{"formula": "monoclinic hafnium(IV) oxide", "sg": "No. 14", "case": "Os_Hf, charge -3, spin 1/2, about C1 symmetry, nucleus: O with 1 Os at 2.08 Å and 3 Hf at 2.10 to 2.22 Å, 2.08 Å from the atom with the most spin", "xc": "DD-PBE0 on HSE06 geometries", "remark": "this charge is never the stable one", "isotropic ¹⁷O hyperfine coupling a [MHz]": 1.11, "axial ¹⁷O hyperfine coupling b (A∥ = a + 2b) [MHz]": -2.74, "quadrupole coupling eQVzz/h of ¹⁷O [MHz]": -3.00, "net spin on the atom (in its Voronoi cell) [electrons]": 0.009}
{"formula": "bare (-111) surface of monoclinic ZrO2", "case": "band of the antisymmetric Zr-O stretch of O bonded to Hf and three Zr (mixed with the Zr-O stretch of O bonded to Hf and two Zr; one mode per cell) at the reacting site after the step HfCl3* → HfCl2* + Cl* (earlier: HfCl4 dissociates at its bond to Cl), 1.3 nm² cell", "xc": "PBEsol", "remark": "not checked against measurements; the product may have lower forms; less sure, as it couples to atoms that were held; rough, from few k-points", "infrared intensity (per cell, summed over both in-plane directions) [km/mol]": 39}